DFT results

unpassivated germanium (100) in the p(2×2) tilted-dimer structure, surface Ge atom (bonded to 3 Ge, and to Ge of the adsorbate; 0.4 Å below the adsorbate-free surface's top heavy atom) beside reacted GeH4 (split into GeH3 (on Ge) and H (on Ge)), coverage 0.78 per nm² by PBEsol ΔSCF on r2SCAN+rVV10 geometries (remark: its lab check passed, but had no case like this; a 3p hole stands in for the 3d one; other products may be lower) -> Ge 3d5/2 binding energy (referenced to the vacuum level of the adsorbate-free surface, calibrated to one measured line) 34.01 eV, Ge 3d5/2 relative binding energy (substrate line set to zero) 0.18 eV